First-principles data

[r²SCAN ΔSCF on r²SCAN+rVV10 geometries] bare β-Ga2O3(010), surface Ga atom (bonded to 3 O, and to Mo of the adsorbate; level with the adsorbate-free surface's top heavy atom) beside intact adsorbed Mo(CO)6, coverage 0.73 per nm² (remark: its lab check passed, but had no case like this; the surface is metastable, as it has a lower form): Ga 2p3/2 CLS relative to the substrate component = 0.78 eV, Ga 2p3/2 core-level shift excluding final-state screening, relative to the same line of the substrate = 1.33 eV, ΔBE_final(Ga 2p3/2) vs. substrate peak = -0.55 eV
[PBEsol ΔSCF on r²SCAN+rVV10 geometries] amorphous InGaZnO4 with 6.9 OH groups/nm², surface Ga atom (bonded to 3 O, and to N of the adsorbate; 1.5 Å below the adsorbate-free surface's top heavy atom) beside the adsorbed product of the step O-SnMe(NMe2)2* + H2O → O-SnMe(NMe2)(OH)* + HNMe2 (earlier: SnMe(NMe2)3 binds at O-H and loses NMe2 as HNMe2), adsorbate coverage of 0.86 per nm² (remark: its lab check passed, but had no case like this; one small patch, and a learned potential made the glass; the surface is metastable, as it has a lower form; the product may have lower forms): Ga 2p3/2 CLS relative to the substrate component = 0.54 eV
[all-electron r²SCAN ΔSCF on r²SCAN+rVV10 geometries] gaseous methylgallium (GaMe), Ga atom (bonded to C), isolated, in vacuum (remark: its lab check passed, but lacked some of these elements): Ga 2p3/2 XPS chemical shift vs. Ga bonded to 3 C in gas-phase TMGa = 1.10 eV
[PBEsol ΔSCF on r²SCAN+rVV10 geometries] GaN(10-10) (clean surface), surface Ga atom (bonded to 3 N, and to N of the adsorbate; 0.1 Å below the adsorbate-free surface's top heavy atom) beside reacted NF3 (split into N2 (with N from the slab, on Ga) and 3 × F (on Ga)), adsorbate coverage of 1.01 per nm² (remark: its lab check passed, but had no case like this; other products may be lower): Ga 2p3/2 CLS relative to the substrate component = 1.11 eV